reaction Mo(N(CH3)2)2(NH2)* → Mo(N(CH3)2)(NH2)* + N(CH3)2* on Mo/N-terminated β-Mo2N(001)
functional: rev-vdW-DF2
Mo–N distance in the transition state, breaking bond: 2.74 Å
rigid-slab imaginary frequency at the first-order saddle point, given as a positive number: 40 cm^-1
net Bader charge of the adsorbate at the transition state: -0.79 e
zero-point energy correction to the forward activation energy: -0.04 eV

perovskite polymorph of LaYO₃, monodomain Pnma crystal, T = 0 K, strain clamped at the stress-free state, pseudocubic axes with a ≤ b ≤ c
functional: PBEsol
remark: a very soft mode makes the permittivity uncertain along one axis
lowest principal static dielectric constant: 30.2
second-largest eigenvalue of the total (electronic + ionic) dielectric tensor: 33.2
maximum principal static relative permittivity: 64.6

SiH₃ adsorbed at the bare (110) facet of NiAl, molecular adsorbate, areal density 1.08 nm⁻²
functional: rev-vdW-DF2
remark: the same calculation in r2SCAN+rVV10 missed its lab check
adsorption energy, negative when adsorption is favourable: -2.56 eV

H/Si(110) at a coverage of one H on every top-layer Si atom, etch step (*Si)(*SiH)2SiH + HBr(g) → (*Si)(*SiH)2SiBr + H2(g) (HBr replacing H), simulation box with 1.25 nm² in-plane area
functional: transition-state theory on rev-vdW-DF2//r2SCAN+rVV10
remark: r2SCAN+rVV10 missed its lab check on barriers
log base 10 of the number of barrier crossings per second per open site from the gas at 25 °C and 1 Torr: -13.4
log base 10 of the number of barrier crossings per second per open site from the gas at 250 °C and 1 Torr: -6.2
log base 10 of the number of barrier crossings per second per open site from the gas at 600 °C and 1 Torr: -2.2
decadic logarithm of the barrier-crossing rate constant in s⁻¹ from the adsorbed state at 25 °C: -6.1

amorphous indium gallium zinc oxide with an atomic ratio of In:Ga:Zn = 1:1:2, In atom (bonded to 5 O and 1 H; to 6 O without the defect; 1.88 Å from the defect) at an O vacancy holding one H (charge -1; as H on metal; the missing O was bonded to 3 In and 1 Zn; nearest metals Zn at 1.9 Å, In at 2.2 Å, In at 2.6 Å, In at 3.1 Å and Zn at 3.7 Å)
functional: LAK on r2SCAN geometries
remark: such values missed their lab check, which had only other elements; a learned potential made the glass; metals trap two of the electrons, and in HSE06 such forms are almost never as stable as charge +1; includes a lasting rearrangement of the glass
¹¹⁵In C_Q: 200 MHz

single gas-phase pair of neutral Li and O atoms, lowest state found, E(AB) − E(A) − E(B)
functional: scalar-relativistic Hartree-Fock
remark: not checked against measurements
pair interaction energy at an interatomic distance of 1.2 Å: 0.636 eV
pair interaction energy at an interatomic distance of 1.3 Å: -0.529 eV

the gas-phase dissociation MoO(OH)⁺ → MoO + OH⁺
functional: ωB97M-V//ωB97X-D3(BJ)
remark: not checked against measurements
energy of dissociation at 0 K: 10.07 eV

A-type La₂O₃, vanadium-for-lanthanum substitution, μi = μi(pure element) for every species
functional: HSE06
remark: a hybrid suits this metal reservoir poorly; not checked against measurements
energy of formation for net charge -2 with the electron chemical potential at the VBM: 11.78 eV
energy of formation for net charge -3 with the electron chemical potential at the VBM: 16.82 eV

dissociation of adsorbed SiF₂N(CH₃)₂ into adsorbed N(CH₃)₂ and SiF₂ on the Si-terminated CoSi₂(111) surface
functional: rev-vdW-DF2
N–Si distance in the transition state, breaking bond: 2.92 Å
rigid-slab imaginary frequency at the first-order saddle point, given as a positive number: 86 cm^-1
net Bader charge of the adsorbate at the transition state: -0.56 e
zero-point energy correction to the forward activation energy: -0.06 eV

InF₃ (bulk) [R-3c], etch reaction InF3(s) + 3 CH3OH(g) → In(OCH3)3(g) + 3 HF(g)
functional: RPBE//r2SCAN+rVV10
remark: only r2SCAN+rVV10 has a lab check's verdict
overall reaction energy per removed atom: 3.11 eV

La-Ni-In compound LaNiIn [No. 189], at the r2SCAN equilibrium geometry
functional: LAK
product of bulk resistivity and electron mean free path for current along a, with constant mean free path: 23.1 ×10⁻¹⁶ Ω m²
c-axis ρ₀λ figure of merit in the constant-mean-free-path approximation: 10.8 ×10⁻¹⁶ Ω m²
resistivity scaling figure of merit ρλ (constant-λ approximation, from orientation-averaged σ): 16.7 ×10⁻¹⁶ Ω m²

a-InGaZnO₄ (low density, 5.53 g/cc), O atom (bonded to 3 In and 1 Ga at 1.83 to 2.48 Å), quenched sample no. 8, free of defects
functional: r2SCAN with semicore states
remark: such values missed their lab check; a learned potential made the glass
electric quadrupole coupling constant C_Q of the O-17 nucleus: -2.59 MHz

gas-phase reaction Zr(OiPr)4 + NH3 → Zr(NH2)(OiPr)3 + iPrOH
functional: r2SCAN-D4//PBE0-D3(BJ)
remark: not checked against measurements
enthalpy of reaction at 298 K: 80.2 kJ/mol

lead-doped Hf₀.₅Zr₀.₅O₂ in the polar Pca2_1 phase, Pb on 3.12% of cation sites with compensating V_O on 1.56% of O sites, zero external stress, random alloy modelled by one Zr₁₆Hf₁₅PbO₆₃ SQS
functional: r2SCAN+rVV10
remark: not checked against measurements
calculated Eg (counting any defect levels): 3.50 eV

amorphous In-Ga-Zn oxide (In:Ga:Zn = 3:2:1), Ga atom (bonded to 5 O; 3.75 Å from the defect) at interstitial H (charge -1; as a hydroxyl; nearest metals Zn at 2.3 Å, In at 2.5 Å, Ga at 2.6 Å, In at 2.8 Å and In at 3.4 Å)
functional: r2SCAN
remark: not checked against measurements; a learned potential made the glass; it may ionize in a larger cell; metals trap two of the electrons, and in HSE06 such forms are almost never as stable as charge +1; without the cell's charged background, about 0.2 eV higher per unit of positive charge; with the core hole its sign may differ
initial-state gallium 1s core-electron binding energy minus its mean value in the film without defects: 0.35 eV
initial-state Ga 1s core-level shift (CLS) from the same atom's binding energy in the pristine structure: 0.05 eV

reaction CCCC* → 2 C2* on Si-terminated MnP-type RhSi(011) (axes b < a < c)
functional: harmonic transition-state theory on RPBE//rev-vdW-DF2
decadic logarithm of the forward rate coefficient in s⁻¹ at 200 °C: -11.4
decadic logarithm of the forward rate coefficient in s⁻¹ at 300 °C: -7.2
decadic logarithm of the forward rate coefficient in s⁻¹ at 400 °C: -4.3
log10 of the backward rate constant in site⁻¹ s⁻¹ at 300 °C and unit coverages: 0.4

N on O's site in amorphous In-Ga-Zn oxide (In:Ga:Zn = 1:1:4), at an O site originally bonded to Zn at 1.99 Å, Zn at 2.03 Å, Zn at 2.04 Å, Zn at 2.09 Å
functional: HSE06 (relaxed in HSE06)
remark: a learned potential made the glass; not checked against measurements, and a related check on crystals missed; the RPA puts such levels lower in energy; one site in one model
transition level (-/+) below Ec: 1.02 eV

cyclo[CH2CH2CHCHCH] adsorbed on Ni/Si-terminated NiSi(010) (axes b < a < c)
functional: rev-vdW-DF2
net charge of the adsorbed species by Bader analysis: -1.70 e
adsorbate-induced work function change, one adsorbate per 1.16 nm²: -0.62 eV
ω_max of the adsorbate (harmonic): 2975 cm^-1

methylated a-SiO₂ representing SiOCH, with surface densities of 2.8 nm⁻² for Si-CH₃ and 1.4 nm⁻² for OH, RuO4 adsorbed on a full inhibitor layer of butanoic acid (bound by nPrCOOH + OH* → C4H7O2* + H2O; 0.7 per nm²), 10 Pa gas pressure, 1.45 nm² cell
functional: transition-state theory on optB88-vdW//r2SCAN+rVV10
remark: not checked against measurements; one patch of a glass that a learned potential made; the slab may have a lower form; with estimated vibrations
lg θeq for molecular adsorption at 250 °C, with no reactions considered: -7.9

Si-O bond breaking by H₂PO₄⁻(aq) in SiO₂ modeled as a Si(OH)₂F-OSiH₃ cluster, 3 additional explicit water molecules, 1 M etchant, associative mechanism
functional: PBE0-D3(BJ)/SMD//B3LYP-D4
remark: this method missed its lab check
ΔG‡ at 25 °C (maximum rise in G from the reactants or any prior minimum): 47.5 kJ/mol
log10 of the pseudo-first-order Eyring rate constant per bond in s⁻¹ at 25 °C and 1 mol/L etchant: 4.5

single-layer In₂S₃ with an α-In₂Se₃-type structure, +1% equibiaxial strain, uniform 180° polarization switching, no cell relaxation
functional: r2SCAN+rVV10
remark: not checked against measurements
switching barrier: 32.79 meV per 5-atom cell

adsorbed CN layer on the Si-terminated (210) surface of HfSi (lattice constants b < c < a), slab area 1.07 × 10⁻¹⁴ cm² per cell
functional: rev-vdW-DF2
remark: the surface itself rearranges; at best metastable in rev-vdW-DF2; may be far too high, as forms that rebuild the surface were set aside
work function at a coverage of 11.2 per nm²: 7.58 eV
mean Bader charge per adsorbate at 11.2 per nm²: -1.02 e

amorphous InGaO_x (In/Ga = 1/5), In atom (bonded to 5 O; 3.96 Å from the defect) at an O vacancy holding two H (charge +2; as one H on metal and a hydroxyl; the missing O was bonded to 3 Ga; nearest metals Ga at 2.0 Å, Ga at 2.2 Å, Ga at 2.6 Å, Ga at 3.2 Å and Ga at 3.4 Å)
functional: r2SCAN
remark: not checked against measurements; a learned potential made the glass; without the cell's charged background, about 0.2 eV higher per unit of positive charge; with the core hole its sign may differ
initial-state indium 1s core-electron binding energy minus its mean value in the film without defects: 0.22 eV
initial-state In 1s core-level shift (CLS) from the same atom's binding energy in the pristine structure: 0.21 eV

gaseous RuCp, name: (cyclopentadienyl)ruthenium
functional: B2GP-PLYP-D3(BJ)//ωB97X-D3(BJ)
vertical ionization potential: 5.61 eV

the gas-phase oxidative addition Ru(chd)(CO)2 + SiH2Cl2 → RuH(SiHCl2)(chd)(CO)2, chd: 1,3-cyclohexadiene
functional: ωB97X-D3(BJ)
remark: a species has a lower, rearranged form; the bond is only partly broken in the product
r(Si···H) in the product (cleaved bond): 1.93 Å
Mayer bond order of the broken Si-H bond in the product: 0.30
d(Ru–Si) of the new bond in the product: 2.35 Å
Mayer bond order of the new Ru-Si bond in the product: 0.79
d(Ru–H) of the new bond in the product: 1.63 Å
Mayer bond order of the new Ru-H bond in the product: 0.59

amorphous Al2O3 with 7.2 OH per nm², reaction OH* + tBuCOOH → O2CtBu* + H2O (tBuCOOH = pivalic acid), 1.11 nm² cell
functional: HSE06-D3(BJ)//r2SCAN+rVV10
remark: not checked against measurements; one patch of a glass that a learned potential made; the slab has a lower form
reaction energy before product desorption, relative to the separated reactants: -1.29 eV
reaction energy from the separated reactants to the separated products, with the surface annealed: -0.57 eV

reaction TiCpCl* → Ti(Cp)* + Cl* on Si-terminated C49-TiSi2(021) (axes a < c < b)
functional: r2SCAN+rVV10//rev-vdW-DF2
remark: this method puts whole depositions too far uphill; the surface itself rearranges
reaction energy E_rxn, non-interacting separate adsorbates: -0.27 eV

dissociation of an adsorbed C6 chain into CCCC* and C2* on the Si-terminated NbSi₂(101̄2) surface, chain-C6: a chain of bare carbon atoms
functional: optB88-vdW//rev-vdW-DF2
remark: not checked against measurements
reaction energy E_rxn, non-interacting separate adsorbates: 0.01 eV

amorphous InZnO_x (In/Zn = 1/3), O atom (bonded to 1 In and 3 Zn; 3.18 Å from the defect) at interstitial H (charge +1; as a hydroxyl; nearest metals Zn at 2.2 Å, Zn at 2.3 Å, In at 2.7 Å, In at 2.8 Å and Zn at 2.9 Å)
functional: r2SCAN
remark: not checked against measurements; a learned potential made the glass; without the cell's charged background, about 0.2 eV higher per unit of positive charge; with the core hole its sign may differ
initial-state oxygen 1s core-electron binding energy minus its mean value in the film without defects: -0.05 eV
initial-state O 1s core-level shift (CLS) from the same atom's binding energy in the pristine structure: 0.06 eV

zincblende Si₀.₅Ge₀.₅ [No. 216], silicon vacancy (VSi), an ordered alloy, charge -2, spin 1, about C3v symmetry, nucleus: Ge with 3 Si at 2.41 to 2.44 Å, with the most spin, mean of 3 alike
functional: DD-PBE0 on HSE06 geometries
remark: the ground state is unsure; the isotropic part lacks core polarization
isotropic ⁷³Ge hyperfine constant: -96.8 MHz
anisotropic ⁷³Ge hyperfine coupling constant b (A∥ = a + 2b): -5.50 MHz

SiHBr₃* on tetragonal MoSi₂(110) (Mo/Si termination)
functional: rev-vdW-DF2
nearest-neighbour Br_ads–Mo_surf distance: 2.70 Å
shortest Si(adsorbate)–Si(surface) bond length: 2.44 Å
longest Br–Si bond in the adsorbed species: 2.50 Å
internal Si-H bond length of the adsorbate: 1.50 Å

polar orthorhombic (Pca21) HfO2 with Ce on 6.25% of the cation sites, (001) film at -2% biaxial strain, one quasi-random Hf30Ce2O64 cell, uniform polarization reversal through the tetragonal structure
functional: r2SCAN+rVV10
VTS per cation: 32.70 Å³
calculated Eg (at the transition state): 2.71 eV